Computed values

Formula, Space group, System, Method, Remark, Result
double perovskite CaF6He2Zr, -, "(110)-oriented surface, thickness t = 12.1 Å", r²SCAN, -, theoretical direct band gap 6.381 eV
TaAu5, P-62m, "(10-10) surface, 4.3 Å film", HSE12s, -, average DOS within approximately ±0.2 eV of the Fermi level 0.711 states/eV per atom
ordered Hf0.75Ti0.25As, "P3m1, trigonal", -, PBEsol, -, unit-cell parameter a 3.717 Å; unit-cell parameter c 12.48 Å; theoretical density 9.820 g/cm^3; average nearest-neighbor distance 2.614 Å; shortest nearest-neighbor distance 2.513 Å
Ba4Sr2Ca3, C2/m, "(010) surface, 7.0 Å film", HISS, -, average DOS within approximately ±0.2 eV of the Fermi level 1.412 states/eV per atom
HgMg2Te4Zn, "Pmm2, orthorhombic", -, DSH, -, theoretical energy band gap 2.1 eV
Al4MoNbNi2, "P-4m2, tetragonal", "Ni_Al× (next to 4 Al, 4 Nb and 4 Ni), 32-site supercell", HSE06, -, average DOS within approximately ±0.4 eV of the Fermi level 0.564 states/eV per atom
Bi4CsK2RbSr4, "I4mm, tetragonal", -, r²SCAN, -, "hole conductivity effective mass (directional harmonic mean) 0.830 m0; E_mix (ref. RbKSr2Bi2 and CsKSr2Bi2, both P4mm) 0.227 meV/atom"
WCo, R-3m, "(11-20) surface, 5.4 Å film", PBEsol, -, average DOS within approximately ±0.2 eV of the Fermi level 1.297 states/eV per atom; spin polarisation in the vicinity of the Fermi level -19.88 %; max. atomic spin moment m_s 0.564 μ_B
Ti4CrCN4, C2/m, "neutral Ti vacancy (next to 2 C and 4 N), 30-atom cell", r2SCAN+rVV10, not the ground state, spin polarisation in the vicinity of the Fermi level -3.20 %; net spin magnetisation per cell 6.575 μ_B; max. atomic spin moment m_s 2.362 μ_B
AsCeNi, "P-6m2, hexagonal", "Sb_As, on 1 of 8 sublattice sites", r²SCAN, doubtful: it includes the strain energy of another functional's geometry, substitution energy 0.8 eV
Fr4HfTe4, "I-42m, tetragonal", -, PBEsol, -, Debye temperature from elastic wave velocities 78.45 K
C2SSeTi4, "P-6m2, hexagonal", -, BEEF-vdW, -, average DOS within approximately ±0.2 eV of the Fermi level 0.295 states/eV per atom
δ′-NTi2, -, "La_Ti, on 1 of 20 sublattice sites", HSE03, -, average DOS within approximately ±0.4 eV of the Fermi level 0.401 states/eV per atom
Ti4TaV3C4, R3m, "neutral V vacancy, 24-atom cell, from the pure elements", r²SCAN, -, formation energy E_f 3.7 eV
MgY2F8, C2/m, "(001) surface, 8.6 Å film", LDA, -, EA 1.8 eV
YAsO, Imm2, "(100) surface, 9.8 Å film", HSE06, doubtful: the cell's symmetry or starting geometry may have kept it from a lower structure, workfunction 4.1 eV
FeTeSe, P2/m, "Br substituting for Se, 1 in 8", PBEsol, -, unit-cell parameter a 5.056 Å; b 3.699 Å; unit-cell parameter c 5.959 Å; average distance from the dopant site to its 3 nearest neighbors 2.461 Å; volumetric strain based on volume per atom 1.260 %
AsAuO4, "I-4, tetragonal", -, PBEsol, -, theoretical direct band gap 2.254 eV
TaVMnOs, I4/mmm, -, r²SCAN, -, average volume per atom 14 Å3/atom
ScIn4N5, Cm, "(010) surface, 3.5 Å film", optB88-vdW, doubtful: it includes the strain energy of another functional's geometry, γ_surf 1.4 J/m^2
BiO3Sr, "R3, rhombohedral", "v_Sr× (site 2 of 2), 30-site supercell", rSCAN, "doubtful: the moment doesn't fit the electron count, so bands are partly filled on this k-mesh", theoretical widest gap in the density of states around E_F 1.365 eV; theoretical highest occupied to lowest unoccupied eigenvalue gap 0.000 eV
NTiZr, "C2/m, monoclinic", "(010)-oriented surface, thickness t = 4.7 Å", HSEsol, -, workfunction 3.3 eV
L12-ordered Fe3Pt, -, "Cu_Fe, on 1 of 24 sublattice sites", vdW-DF2, -, average DOS within approximately ±0.4 eV of the Fermi level 1.044 states/eV per atom; spin polarisation in the vicinity of the Fermi level -46.18 %; net spin magnetisation per cell 63.6 μ_B; max. atomic spin moment m_s 2.633 μ_B
Al3Co3Ti2, "P4mm, tetragonal", "v_Co× (next to 2 Al, 6 Co and 4 Ti), 32-site supercell", HSE06, -, average DOS within approximately ±0.4 eV of the Fermi level 0.394 states/eV per atom
Cu4S3SeSn2Te4Zn2, "Cm, monoclinic", -, r²SCAN, -, unit-cell parameter a 11.60 Å; b 8.284 Å; unit-cell parameter c 8.145 Å; theoretical density 5.549 g/cm^3; average nearest-neighbor distance 2.416 Å; angle β between the conventional lattice vectors a and c 90.03 deg
PbZnSe2, P63mc, "sheet, 1 layer", evGW0@PBEsol, -, theoretical energy band gap 1.9 eV
O2PdRb2, "Immm, orthorhombic", "(010)-oriented surface, thickness t = 12.3 Å", PBEsol, -, ionization potential (IP) 2.4 eV
GeHgSe, "P21/m, monoclinic", "(100)-oriented surface, thickness t = 3.9 Å", r²SCAN, doubtful: this method may have relaxed the cell to another structure than the given one, EA 3.8 eV
Ir3Nb, "Pm-3m, cubic", "Li_Nb, on 1 of 8 sublattice sites", r2SCAN+SOC, -, average DOS within approximately ±0.4 eV of the Fermi level 0.535 states/eV per atom
Ag6Mg8Sn, -, "(10-11) thin film, slab thickness of about 13 Å, indexed in the ordered cell, Ag atoms nearest the surface replaced with Pd", PBEsol, -, average nearest-neighbor distance 2.709 Å; height difference Δz between the highest and lowest atoms 10.95 Å; nearest-neighbour separation between a substitutional atom and the host film 2.585 Å
Cd2Cu2MgPtY3, "Amm2, orthorhombic", -, MS-B86bl, -, heat of formation -0.5 eV/atom
MoTa3W2, -, "(100) thin film, slab thickness of about 8 Å, indexed in the ordered cell, W atoms nearest the surface replaced with Ru", MS0, -, average DOS within approximately ±0.2 eV of the Fermi level 0.934 states/eV per atom